First-principles data

crystal & case & method & remark & Arrhenius activation energy for reaction from the adsorbed state (250 °C) [eV] & decadic logarithm of the rate coefficient in s⁻¹ for reaction out of the adsorbed state at 250 °C & log10(k_rev/s⁻¹) at 250 °C & Arrhenius activation energy for product desorption into the gas phase at 250 °C [eV] & log10(k_des/s⁻¹) of the gaseous product at 250 °C & log10 of the reaction probability at 250 °C \\
\hline
amorphous SiO2 with 4.1 OH per 100 Å² of surface & reaction O-H* + RuCp2 → O-Ru(C5H5)* + CpH (RuCp2 = bis(cyclopentadienyl)ruthenium) at a full inhibitor layer of trimethoxy(propyl)silane (bound by Si(nPr)(OMe)3 + H* → SiC5H13O2* + CH4O; 2.8 per nm²), less one molecule per cell,, 1.45 nm² slab cell, gas phase at 10 Pa & transition-state theory on HSE06-D3(BJ)//r2SCAN+rVV10 & not checked against measurements; one patch of a glass that a learned potential made; the slab has a lower form; with estimated vibrations & 2.74 & -14.8 & 5.3 & 0.69 & 11.3 & -25.0 \\